First-principles data

According to rMS-RPBEl, MoPt$_2$ intermetallic (Cmmm) has an average DOS within approximately ±0.4 eV of the Fermi level of 0.809 states/eV per atom.

According to r2SCAN+rVV10, the ytterbium rhodium antimonide Yb$_4$Rh$_7$Sb$_6$ (Im$\bar{3}$m) has an average DOS within approximately ±0.4 eV of the Fermi level of 3.615 states/eV per atom.

At the r2SCAN level, Mg$_5$Ag$_6$Al intermetallic (C2/m) shows an average DOS within approximately ±0.4 eV of the Fermi level of 0.254 states/eV per atom.

At the GFN1-xTB (tight binding) level, a neutral Se-on-S antisite (site 2 of 3) in a sheet of NbWS$_3$Se (supercell size: 36 atoms) shows an average DOS within approximately ±0.4 eV of the Fermi level of 0.597 states/eV per atom.

At the r2SCAN level, a neutral In monovacancy (next to 12 Cu and 4 In) in Cu$_8$In$_3$Sn intermetallic (P3m1) (supercell size: 36 atoms) shows an average DOS within approximately ±0.4 eV of the Fermi level of 0.270 states/eV per atom.

According to r2SCAN, a neutral Pt monovacancy (5-fold site) in lanthanum platinum tin silicide La$_2$Pt$_3$SnSi$_4$ (P$\bar{4}$m2) (supercell size: 30 atoms) has an average DOS within approximately ±0.4 eV of the Fermi level of 0.315 states/eV per atom.

At the r2SCAN level, a Cu atom occupying a Co lattice site (site 8 of 8) in Ir$_3$Rh$_5$Co$_8$ intermetallic (P3m1) (with 4.17% copper) shows an average DOS within approximately ±0.4 eV of the Fermi level of 0.959 states/eV per atom, a spin polarisation near the Fermi level of -28.34 %, a cell spin magnetic moment of 50.29 Bohr magnetons and a maximum atom-resolved spin moment of 2.130 Bohr magnetons.

At the r2SCAN level, La substituting for Ca (next to 3 Ag, 6 P and 3 Zn) in Ca3Ag2Zn2P4 (P-3m1) (1 in 9) shows an average DOS within approximately ±0.4 eV of the Fermi level of 0.184 states/eV per atom.

According to PBEsol, a Mg atom occupying an Ag lattice site (site 3 of 4) in Pt$_3$Ag$_2$ intermetallic (P1) (1 in every 12 substituted) has an average DOS within approximately ±0.4 eV of the Fermi level of 0.808 states/eV per atom.

At the r2SCAN level, Ni substituting for Al (next to 8 Al and 4 Ti) in TiAl2 (I41/amd) (1 in 16) shows an average DOS within approximately ±0.4 eV of the Fermi level of 0.453 states/eV per atom.

According to HISS, Ag$_8$CuIn$_3$ intermetallic (P3m1) has an average DOS within approximately ±0.4 eV of the Fermi level of 0.233 states/eV per atom.

At the PBEsol level, a neutral Pd monovacancy (site 3 of 5) in LaY$_3$Pd$_{12}$ intermetallic (P4/mmm) (supercell size: 32 atoms) shows an average DOS within approximately ±0.4 eV of the Fermi level of 0.497 states/eV per atom.

At the LDA level, Pt5Ni4Cu (P4/mmm) shows an average DOS within approximately ±0.4 eV of the Fermi level of 1.529 states/eV per atom, a spin polarisation near the Fermi level of -18.46 % and a maximum atom-resolved spin moment of 0.530 Bohr magnetons.

At the PBEsol level, Sc4TeSe (P21/m) shows an average DOS within approximately ±0.4 eV of the Fermi level of 1.004 states/eV per atom.

At the HISS level, WCo4NiSi9 (R3m) shows an average DOS within approximately ±0.4 eV of the Fermi level of 0.207 states/eV per atom.

At the PBEsol level, the lutetium hafnium nitride Lu$_4$HfN$_4$ (I4/m) shows an average DOS within approximately ±0.4 eV of the Fermi level of 0.316 states/eV per atom.

At the r2SCAN+SOC level, a La atom occupying a Nb lattice site in niobium oxide Nb$_4$O$_5$ (P4$_2$/nmc) (1 in every 16 substituted) shows an average DOS within approximately ±0.4 eV of the Fermi level of 0.287 states/eV per atom.

At the LDA level, Ba11Sr3 (C2/m) shows an average DOS within approximately ±0.4 eV of the Fermi level of 1.839 states/eV per atom.

According to PBEsol, a neutral vacancy on the platinum sublattice in CoNiPtSi3 (No. 160) (supercell of 24 atoms) has an average DOS within approximately ±0.4 eV of the Fermi level of 0.515 states/eV per atom.

At the HSE12s level, Co substituting for Fe (14-fold site) in Fe4Al3B2 (P4/mmm) (1 in 16) (remark: doubtful: the cell isn't fully relaxed) shows an average DOS within approximately ±0.4 eV of the Fermi level of 0.110 states/eV per atom.

At the r2SCAN level, a Ta atom occupying a Mg lattice site in güggenite (MgCu$_2$O$_3$) (1 in every 8 substituted) shows an average DOS within approximately ±0.4 eV of the Fermi level of 0.418 states/eV per atom.

According to PBEsol, a neutral In-on-As antisite in InAlAsSb (Pmmn) (32-atom cell) has an average DOS within approximately ±0.4 eV of the Fermi level of 0.383 states/eV per atom.

According to vdW-DF-cx, Cl substituting for S (next to 2 Ag and 2 As) in Ag2AsS3 (Cm) (1 in 15) has an average DOS within approximately ±0.4 eV of the Fermi level of 0.019 states/eV per atom.

According to LDA, an Ag atom occupying a Rh lattice site in YRhPt intermetallic (C2/m) (1 in every 12 substituted) has an average DOS within approximately ±0.4 eV of the Fermi level of 0.760 states/eV per atom.